When KAu2 (Fd-3m) is calculated with PBEsol, the density is 11.02 g/cm³ and the states at Fermi level is 0.27 per eV per atom.
We ran r²SCAN+U on tetragonal VGaO4 (#109) and found that its density is 5.20 g/cm³.
When rhombohedral TaFeBiNaO6 (#146) is calculated with r²SCAN+U, the density is 7.69 g/cm³ and the energy above competing phases is 54 meV/atom.
When triclinic Cs3P3O2F16 (#2) is calculated with r²SCAN+rVV10, the magnetic moment is 0.00 μB per atom.